{"compound": "Hf4ZrCN4", "space_group": "R3m", "system": "-2% biaxial strain in the (0001) plane", "method": "DFT (PBE)", "out-of-plane strain normal to (0001) [%]": 1.642}
{"compound": "MoCr3O8", "space_group": "P2/m, no. 10", "method": "DFT (PBE)", "calculated energy gap [eV]": 0.00}
{"compound": "In4BAsSb4", "space_group": "R-3m, no. 166", "method": "DFT-LDA", "heat of formation [eV per atom]": 0.24}
{"compound": "ReTe2", "space_group": "Pa-3", "system": "+1.6% biaxial strain in the (110) plane", "method": "DFT (PBE)", "cell volume per atom [Å³ per atom]": 24.1}